Simulation summary

* ordered W0.5Mo0.5Pd2 (P4/mmm, no. 123), Nb dopant on a W site, sublattice concentration 1/9: MACE-MPA-0 (machine-learned potential) substitution energy -0.70 eV
* In5AlP4Sb2 (P1, no. 1), As dopant on a P site (site 2 of 4), sublattice concentration 1/8: HSE substitution energy -0.06 eV
* Ta2Nb10Sn3As (Pmmm, no. 47), Sb dopant on a Sn site (next to 12 Nb), sublattice concentration 1/6: r2SCAN+SOC (remark: doubtful: it includes the strain energy of another functional's geometry) substitution energy -0.54 eV
* ScZr2Rh4Zn (R-3m, no. 166), Li dopant on a Zn site, sublattice concentration 1/4: r2SCAN+rVV10+SOC (remark: doubtful: it includes the strain energy of another functional's geometry) substitution energy 0.41 eV